A (110) slab of Te4 Zr5 (I4/m, No. 87) (film thickness 22.8 Å) was studied in r2SCAN meta-GGA, where its DOS near EF (about ±0.2 eV) equals 0.557 states/eV per atom.
Within HSE06@PBE, the (110) surface of Sr2SeS (P4/mmm) (6.2 Å film) is found to have a calculated minimum direct band gap of 3.684 eV.
A (110) slab of Fe1 Ni2 Pt1 (Pmmm, No. 47) (film thickness 6.4 Å) was studied in r2SCAN meta-GGA, where its DOS near EF (about ±0.2 eV) equals 0.827 states/eV per atom, its spin polarization P close to the Fermi level equals -62.55 % and its highest spin moment of any atom equals 3.270 μB.
A (11-20) slab of Zr2InC MAX phase (film thickness 6.7 Å) was studied in DFT (PBEsol), where its mean distance to the closest neighbouring atom equals 2.368 Å, its vertical distance between the film's topmost and bottommost nuclei equals 4.913 Å and its shortest interatomic distance d_min equals 2.138 Å.
As2 Co1 K1 Mn1 (I-4m2, No. 119) was studied in PET-OMat-S (machine-learned potential), where its Voigt–Reuss–Hill shear modulus equals 20.65 GPa, its polycrystalline Young's modulus (Hill) equals 52.24 GPa, its C11 equals 71.61 GPa, its C12 equals 27.87 GPa, its C13 equals 26.36 GPa and its C33 equals 41.52 GPa.
A (010) slab of Ga1 Li2 (Cmcm, No. 63) (film thickness 14.0 Å) was studied in PBEsol+D3(BJ), where its calculated energy gap equals 0.00 eV.
ZrO2 (P42/nmc) was studied in r2SCAN meta-GGA, where its calculated energy gap equals 4.57 eV. Experiment gives ZrO2 (P42/nmc) a band gap of 5.8 eV (tetragonal).
Within DFT (PBEsol), a neutral Pd vacancy in Ca1 Pd2 Si2 (I4/mmm, No. 139) (25-atom host supercell) is found to have an average displacement of first-nearest-neighbor atoms away from the defect site of -0.092 Å and a maximum host-atom displacement Δr_max of 0.102 Å.
A (010) slab of alpha-Bi2O3 (film thickness 12.1 Å) was studied in rSCAN (remark: doubtful: it includes the strain energy of another functional's geometry), where its surface energy per unit area equals 0.34 J m-2.
A (010) slab of Al1 O2 Rb1 (Pna2_1, No. 33) (film thickness 11.9 Å) was studied in DFT (PBEsol) (remark: doubtful: it includes the strain energy of another functional's geometry), where its surface energy per unit area equals 1.15 J m-2.
Within PET-OMat-S (machine-learned potential), a neutral Zn-on-Ge antisite in Ge1 N2 Zn1 (P3m1, No. 156) (relative to the pure elements, supercell of 36 atoms) is found to have a formation energy E_f of 0.56 eV.
A (111) film of Al3 Ce1 (thickness ~10 Å, La replacing the outermost Ce atoms) was studied in DFT (PBEsol), where its workfunction equals 3.21 eV.
Within DFT-LDA, a (110) slab of Ag2 Mg1 (C2/m, No. 12) (film thickness 5.9 Å) (remark: doubtful: it includes the strain energy of another functional's geometry) is found to have a surface energy per unit area of 1.14 J m-2.
A Si dopant on an In site in a sheet of In1 Se1 (1 out of 18) was studied in DFT (PBE) (remark: doubtful), where its total magnetization of the cell equals 0.494 μB and its highest spin moment of any atom equals 0.029 μB.
Within r2SCAN meta-GGA, tetragonal LaC2 is found to have a cell parameter a of 3.948 Å and a cell parameter along the c axis of 6.571 Å. When LaC2 (I4/mmm) is measured, a = 3.94, c = 6.572 Å (body-centred tetragonal).
A Cd dopant on a Ga site (site 3 of 4) in As2 Ga3 P1 (Cm, No. 8) (dopant: Cd, 16.7%) was studied in DFT-LDA, where its calculated largest eigenvalue gap in the neighborhood of the Fermi level equals 0.221 eV and its calculated energy separation between the highest filled and lowest empty states equals 0.000 eV.
A sheet of Cd1 Ni1 Te4 Ti1 was studied in DFT (PBE), where its cell parameter a equals 3.817 Å and its distance between the outermost atomic planes equals 10.74 Å.
Within DFT (PBEsol), a (001) slab of MnP-type NiSi (Pnma, No. 62) (film thickness 11.0 Å) is found to have a surface energy per unit area of 2.11 J m-2.
Within DFT (PBE), a (0001) slab of alpha-quartz SiO2 (film thickness 9.2 Å) is found to have a CBM depth below vacuum of 4.83 eV. As measured, SiO2 (phase not stated) has an electron affinity of 0.9 eV.
Within CHGNet 0.3.0 (machine-learned potential), a (001) slab of beta-tin Si (film thickness 10.6 Å) is found to have a surface energy per unit area of 0.26 J m-2. In the lab, Si (Fd-3m) shows a surface energy of 1.24 J/m².
Within DFT (PBEsol), a sheet of Sn3Se5S (remark: doubtful: the cell and its end members may not have kept one structure) is found to have a mixing energy relative to isostructural SnSe2 and SnS2 sheets of 2.659 meV per atom.
A (010) slab of beta-Ag2Te (film thickness 4.4 Å) was studied in r2SCAN meta-GGA, where its ionisation energy equals 4.36 eV.
Mn1 P2 V1 (Pmn2_1, No. 31) was studied in MACE-MPA-0 (machine-learned potential), where its wavenumber of the lowest-lying optical phonon at the Brillouin zone centre (negative if imaginary) equals 115.1 1/cm.
A (11-20) slab of Al3 Au1 Co1 (P3m1, No. 156) (film thickness 4.1 Å) was studied in DFT-LDA, where its workfunction equals 4.80 eV.